Simulation summary

Ca3 O4 Sr1 (Cmmm, #65)
functional: r²SCAN+rVV10
dimensionless Fröhlich parameter α (holes): 3.93
large-polaron binding energy Ep (holes): 274.8 meV
large-polaron mass m_pol (holes): 3.807 mₑ
ε_static (polaron model input): 15.4
mean longitudinal optical phonon energy ħω_LO: 66 meV